[LDA] MnPtAs in P-62m, No. 189, nonmagnetic calculation (remark: doubtful): density of states within about 0.4 eV of the Fermi level = 1.690 states/eV per atom